GaNi2Ti (P4/mmm, tetragonal) / DFT-HSE06 / computed Eg: 0.00 eV
VSn2S6 (R-3) / r2SCAN+D3(BJ) / computed Eg: 0.00 eV